According to r²SCAN+rVV10, the (102) surface of ordered Mg0.5Hg0.5Te (space group #122) has an E_surf of 0.36 J m-2.
At the r2SCAN level, the (010) surface of Sr2La2Sc2O7S (space group #65) shows an E_surf of 0.97 J m-2.